Crystal, Space group, System, Functional, E_vac − EF [eV]
TiRhCu2, I4/mmm, (111) surface plane, r2SCAN+rVV10, 4.56
BaIn4, I4/mmm, (103) surface, r²SCAN, 3.84
SrAg2Bi2, P4/nmm, (103) surface plane, r2SCAN+rVV10, 4.04
Er5Tl3, I4/mcm, (100) surface plane, r2SCAN+rVV10, 3.43
HoNiGa4, Cmcm, "(010) surface plane, NM calculation", r²SCAN, 4.34
CsCl-type LaCd, -, (321) surface plane, r²SCAN, 3.02
Sc2Pt9Sb, P4/mmm, (001) surface plane, r2SCAN+rVV10, 4.46
SrSc2Pt3, Pnma, (001) surface plane, r²SCAN, 3.17
SrRu3O9, P2_1/m, (021) surface plane, r²SCAN, 5.81
Ag3Al, Pmmn, (001) surface plane, r²SCAN, 4.37
ThIr3, Pm-3m, (111) surface plane, r²SCAN, 3.80
LaAu4, I4/mmm, (112) surface plane, r²SCAN, 3.87